Calculated properties

r2SCAN + Boltzmann transport gives thin melt-quenched Si<sub>3</sub>N<sub>4</sub> film on fcc Cu(110) (film areal density 51×10¹⁴ cm⁻², averaged over 2 structural models, A = 108 Å²) (remark: this method missed its lab check; a learned potential made the layer) a 1 - p (0 for a specular surface) of 0.734, a surface-scattering contribution to the resistivity–thickness product per surface, thick-film limit, averaged over current directions of 9.66 μΩ cm nm, an excess resistivity × film thickness per surface, thick-film limit, for current flow along [1-10] of 9.45 μΩ cm nm and an excess resistivity × film thickness per surface, thick-film limit, for current flow along [001] of 9.86 μΩ cm nm. r2SCAN+rVV10 predicts that terbium-doped Hf<sub>0.5</sub>Zr<sub>0.5</sub>O<sub>2</sub>, monoclinic P21/c polymorph, 12.5% cation-site substitution, 3.12% of O sites vacant as compensation (zero external stress, random alloy modelled by one Hf<sub>14</sub>Zr<sub>14</sub>Tb<sub>4</sub>O<sub>62</sub> SQS) has a monoclinic angle of 98.8 deg and a volume per cation site of 35.41 Å³.